DFT results

compound & functional & nearest-neighbor Ta distance at the saddle point of the minimum-barrier hop [Å] & transition-state height above the clean surface's topmost atom, for the lowest-barrier hop [Å] & atoms-in-molecules (AIM) charge at the saddle point of the minimum-barrier hop [e] & absolute Hirshfeld spin moment of the adatom at the saddle point of the easiest hop [Bohr magnetons] \\
\hline
adsorbed Ni monomer on Ta(110) stretched biaxially by 3% & r²SCAN+rVV10 & 2.37 & 1.78 & -0.64 & 0.00 \\